Computed values

Compound	Symmetry	System	lab value	Method	Remark	Result
Mn2NiF6	P4_2/mnm	-	-	r2SCAN meta-GGA	-	net magnetic moment μ 0.00 Bohr magnetons per atom
Sr6N2BiSb	Fm-3m	-	-	GGA-PBE	-	polycrystalline shear modulus in the Voigt-Reuss-Hill approximation 37.38 GPa; Young's modulus (Voigt–Reuss–Hill average) 87.70 GPa; elastic constant C11 96.02 GPa; elastic constant C12 19.04 GPa; elastic constant C44 36.66 GPa
InAl3O6	R3	-	-	revPBE	-	calculated band gap 3.79 eV
RuFe3C4	R3	-1.5% (11-20) biaxial strain	-	GLLB-SC	doubtful: the k-points may have missed a band edge, or a crossing of bands	directionally averaged hole effective mass (harmonic mean) 2.044 m_0
Tl2ClBr	P4/mmm	-	-	HSE06@PBE	-	calculated band gap 2.70 eV
epsilon-Hf3N2	-	+1% (0001) biaxial strain	-	r2SCAN meta-GGA	-	DOS near EF (about ±0.2 eV) 0.249 states/eV per atom; strain energy Es 3.717 meV/atom; mean in-plane stress σ∥ (positive = tensile) 4.391 GPa
Gd2Co5Si8	P-3m1	-	-	PBE+U	-	maximum spin magnetic moment on a single atom 6.900 μB
SnSi3C4	P-43m	at 8 GPa	-	GFN1-xTB (tight binding)	-	V/N 11.3 Å³ per atom
LaScSi2O7	C2	-	-	GGA-PBE	-	formation energy from the elements -3.16 eV per atom
Al3Hf2C2N3	Imm2	-	-	r2SCAN meta-GGA	-	average electron effective mass 0.37 m_0
MnCoAsBr	P3m1	at 4 GPa	-	GGA-PBEsol	-	DOS near EF (about ±0.2 eV) 0.691 states/eV per atom; Fermi velocity averaged over the Fermi surface 2.342 10⁵ m/s; spin polarization near the Fermi level -22.23 %; maximum spin magnetic moment on a single atom 2.806 μB
orthorhombic MgGeN2	Pna21	-	-	GGA-PBEsol	-	lowest optical phonon frequency at Γ (imaginary shown as negative) 159.9 cm-1; mean clamped-ion dielectric constant 4.994; static refractive index n(0) averaged over directions 2.235
Co2ZrSi2	I4/mmm	-	-	PET-OMat-S (machine-learned potential)	-	formation energy from the elements -0.80 eV per atom
Ni3AgBi	P-6m2	-	-	MACE-MPA-0 (machine-learned potential)	-	V/N 16.5 Å³ per atom
CoAgCu	P3m1	-	-	GGA-PBEsol	not the ground state	formation energy from the elements 0.29 eV per atom
VNb2TaC4	R3m	+0.5% [0001] uniaxial strain	-	MACE-MPA-0 (machine-learned potential)	-	V/N 10.8 Å³ per atom
wurtzite SiC	-	initialized in the wurtzite phase	SiC (cubic, F-43m): smallest direct gap = 6.0 eV (300 K)	GGA-PBE	-	calculated Eg (direct) 3.942 eV
Nb3AsP2	Cm	+2% biaxial strain in the (010) plane	-	DFT-LDA	doubtful: the average over energy may be far from the value at the Fermi level itself, and can even change the other way	DOS near EF (about ±0.4 eV) 0.327 states/eV per atom
Co	Cmcm	-	-	MACE-MPA-0 (machine-learned potential)	-	structural energy difference relative to the I4/mmm form 166.0 meV/atom
Li4MoH4	I4/m	-	-	GGA-PBEsol	-	DOS near EF (about ±0.2 eV) 0.266 states/eV per atom
CoFe	Amm2	-	CoFe (CuZn type, Pm-3m): saturation moment per atom = 2.35 μB (0 K, ordered state)	GGA-PBEsol	-	net magnetic moment μ 2.17 Bohr magnetons per atom
In4Te2SeS	P3m1	-1.5% (0001) biaxial strain	-	PBE+D3(BJ)	-	strain energy Es 3.502 meV/atom; mean in-plane stress σ∥ (positive = tensile) -1.067 GPa
HfZrN2I2	-	2D sheet	-	HSE06@PBE	-	calculated Eg (direct) 3.056 eV
Li2Br3	R-3c	at 8 GPa	-	GGA-PBEsol	-	DOS near EF (about ±0.2 eV) 0.860 states/eV per atom